Calculated properties

formula & space group & case & method & remark & substitutional energy [eV] \\
\hline
monoclinic W5MoIr5Cu & #6 & vanadium-on-tungsten substitution (site 5 of 5), substituted fraction x = 1/10 & DFT-r2SCAN & - & -0.46 \\
orthorhombic Ga7BAs4Sb4 & #38 & S_As (site 1 of 3), substituted fraction x = 1/8 & r2SCAN+D3(BJ) & - & 0.30 \\
triclinic In6AlPSb6 & #1 & Pb_In (site 3 of 3), substituted fraction x = 1/12 & DFT-r2SCAN & doubtful & 1.08 \\
rhombohedral Pb3Sn2S2Se3 & #160 & Bi_S (next to 6 Pb), substituted fraction x = 1/8 & DFT-r2SCAN & doubtful & 2.23 \\